Compound, Space group, System, Theory, Remark, Result
monoclinic HfO2, -, "substitutional indium impurity at the hafnium site, charge 0, spin 1/2, about C1 symmetry, nucleus: O with 2 Hf at 2.03 to 2.08 Å and 1 In at 2.09 Å, 2.72 Å from the atom with the most spin", DD-PBE0 on HSE06 geometries, "a lower, rearranged state exists", ¹⁷O hyperfine coupling (Axx + Ayy + Azz)/3 -6.05 MHz; anisotropic ¹⁷O hyperfine coupling constant b (A∥ = a + 2b) -5.33 MHz; ¹⁷O NQCC -2.54 MHz; integrated spin magnetization in the atom's Voronoi volume 0.029 electrons
α-quartz SiO2, P3221, "interstitial F next to interstitial F, charge -1, spin 1/2, about C1 symmetry, nucleus: O with 2 Si at 1.66 to 1.85 Å, with the most spin", DD-PBE0 on HSE06 geometries, "this charge is never the stable one; HSE06, which gave the structure, may spread the hole too far", ¹⁷O hyperfine coupling (Axx + Ayy + Azz)/3 -71.7 MHz; anisotropic ¹⁷O hyperfine coupling constant b (A∥ = a + 2b) -106 MHz; integrated spin magnetization in the atom's Voronoi volume 0.666 electrons